DFT results

[RPBE//rev-vdW-DF2] surface reaction RhCl(PF3)2(ads) + Al(CH3)2(ads) → Al(CH3)2Cl(ads) + Rh(PF3)2(ads) on Rh(100) (remark: a bond is so stretched that an adsorbate may be little more than its pieces): ETS − EIS, with the reactants adsorbed separately as the initial state = 0.17 eV
[r2SCAN+rVV10//rev-vdW-DF2] reaction Ti(N(CH3)2)2(NH2)Cl* + H* → Ti(N(CH3)2)2(NH2)* + HCl* on N/Ti-terminated TiN(100) (remark: the same calculation in rev-vdW-DF2 missed its lab check; the saddle is only one stage's, and another may be higher; freeing the products takes more than this barrier; DFT didn't follow the whole path; a reactant or product has no intact minimum): ETS − EIS, with the reactants adsorbed separately as the initial state = 2.64 eV
[optB88-vdW//rev-vdW-DF2] reaction IrCp(CO)2* + H* → Ir(CO)2* + CpH* on Ir(211) precovered with 5.5 H per nm², slab area 1.82 × 10⁻¹⁴ cm² per cell (remark: the same calculation in rev-vdW-DF2 missed its lab check on clean surfaces' barriers; an adsorbate's ring lies on the surface, and has nearly left its metal; the barrier may be too low, as DFT didn't follow the whole path; only an estimate, as no saddle converged): ETS − EIS, with the reactants adsorbed separately as the initial state = 1.02 eV
[RPBE//rev-vdW-DF2] surface step HfBr4* + SiCl3* → HfBr3* + SiBrCl3* at the Si-terminated (210) surface of HfSi (axes b < c < a) (remark: only an estimate, as no saddle converged): ETS − EIS, with the reactants adsorbed separately as the initial state = 1.78 eV
[RPBE//rev-vdW-DF2] reaction Sc(acac)3* + H* → Sc(acac)2* + Hacac* on Al/Sc-terminated Al3Sc(111) precovered with 6.9 H per nm², 2.03 nm² cell, Hacac: acetylacetone (enol), acac: acetylacetonate (remark: the saddle has no imaginary mode on a rigid slab; the layer rearranges into a higher form than its reference, and a lower one may exist; the search may have missed a lower arrangement of the layer; the barrier may be too low, as DFT didn't follow the whole path; DFT didn't follow the whole path): ETS − EIS, with the reactants adsorbed separately as the initial state = 2.36 eV
[RPBE//rev-vdW-DF2] reaction NiCp2* + H* → Ni(Cp)* + CpH* on Ni(111) (remark: the path may rise further; only an estimate, as no saddle converged): ETS − EIS, with the reactants adsorbed separately as the initial state = 0.90 eV
[r2SCAN+rVV10//rev-vdW-DF2] reaction TiCpCl3* + H* → TiCl3* + CpH* on Si/Ti-terminated C54-TiSi2(131) (axes a < b < c) (remark: the same calculation in rev-vdW-DF2 missed its lab check; the saddle is only one stage's, and another may be higher; DFT didn't follow the whole path): ETS − EIS, with the reactants adsorbed separately as the initial state = 1.67 eV
[optB88-vdW//rev-vdW-DF2] surface step CCHCHCHO* + O* → CCHCHCO* + OH* on the (111) face of platinum (remark: the same calculation in rev-vdW-DF2 missed its lab check): ETS − EIS, with the reactants adsorbed separately as the initial state = 1.10 eV